Simulation summary

According to DFT-r2SCAN, orthorhombic B6 Sc1 Ta4 (Cmmm, No. 65) has a modulus of elasticity in shear of 228 GPa, a tensile modulus of 537 GPa, a Poisson ratio of 0.18, a volumetric mass density of 11.6 g/cm^3, a B of 275 GPa and an A_U of 0.10.
At the DFT-r2SCAN level, monoclinic F1 Lu1 O3 Se1 (P2_1/c, No. 14) shows a modulus of elasticity in shear of 49.9 GPa, a tensile modulus of 122 GPa, a Poisson ratio of 0.23, a volumetric mass density of 6.85 g/cm^3, a B of 70.4 GPa and an A_U of 0.63.
At the DFT-r2SCAN level, monoclinic Nb4 Zr1 (C2/m, No. 12) shows a modulus of elasticity in shear of 15.3 GPa, a tensile modulus of 44.4 GPa, a Poisson ratio of 0.45, a volumetric mass density of 8.13 g/cm^3, a B of 148 GPa and an A_U of 14.
At the r2SCAN+U level, MnAlSiO5 (Pnnm) shows a modulus of elasticity in shear of 75.3 GPa, a tensile modulus of 191 GPa, a Poisson ratio of 0.27, a volumetric mass density of 3.43 g/cm^3, a B of 132 GPa and an A_U of 0.41.
At the DFT-r2SCAN level, LaY2Ni4Ga2 (C2/m) shows a modulus of elasticity in shear of 33.1 GPa, a tensile modulus of 89.2 GPa, a Poisson ratio of 0.35, a volumetric mass density of 6.97 g/cm^3, a B of 97.9 GPa and an A_U of 1.2.
According to r2SCAN+rVV10, Ba10Sb4O3 (I4/mmm) has a modulus of elasticity in shear of 22.5 GPa, a tensile modulus of 57.2 GPa, a Poisson ratio of 0.27, a volumetric mass density of 5.65 g/cm^3, a B of 41.9 GPa and an A_U of 0.07.
According to DFT-r2SCAN, tetragonal Ti1 Zn12 (I4/mmm, No. 139) has a modulus of elasticity in shear of 58.3 GPa, a tensile modulus of 147 GPa, a Poisson ratio of 0.26, a volumetric mass density of 7.41 g/cm^3, a B of 101 GPa and an A_U of 0.21.
According to DFT-r2SCAN, monoclinic Cu1 Ni4 Si1 (C2/m, No. 12) has a modulus of elasticity in shear of 67.6 GPa, a tensile modulus of 183 GPa, a Poisson ratio of 0.36, a volumetric mass density of 8.49 g/cm^3, a B of 211 GPa and an A_U of 4.2.